Calculations on Ti₂NbVSe₈ [Pmmm] with PBEsol yield a density of states within about 0.4 eV of the Fermi level of 0.548 states/eV per atom, a spin polarisation near the Fermi level of 23.47 % and a largest spin moment on one atom of 0.807 μB.

With MACE-MPA-0 (machine-learned potential), we obtain for MgCdZn₂O₄ [P3m1] (P3m1 chemical order, 20% hetero-pairs) a volume of 13.4 Å³/atom.

Calculations on HfCrSi [Pnma] with PBE yield a magnetic moment of 0.00 μB/atom.

With PBEsol, we obtain for GaAlPSb [P3m1] (under biaxial strain of +3% in the (0001) plane) an energy relative to the unstrained cell of 16.66 meV/atom and a mean in-plane stress, positive in tension of 3.653 GPa.

Calculations on KLaCrO3 [C2] with r2SCAN yield a magnetic moment of 0.00 μB/atom.

Calculations on Fe₂RhCo [P4/mmm] with vdW-DF-C09 yield a density of states within about 0.2 eV of the Fermi level of 0.821 states/eV per atom, a mean Fermi velocity of 2.871 10⁵ m/s, a spin polarisation near the Fermi level of -66.07 % and a largest spin moment on one atom of 2.895 μB.

With TPSS, we obtain for CdCo₃O₄ [Pm-3m] (remark: not the ground state) a magnetic moment of 1.11 μB/atom.

With CHGNet 0.3.0 (machine-learned potential), we obtain for Be₂RuPt [P4/mmm] (pressurized to 6 GPa) a lowest optical phonon at the zone centre (negative if imaginary) of 59.24 cm⁻¹.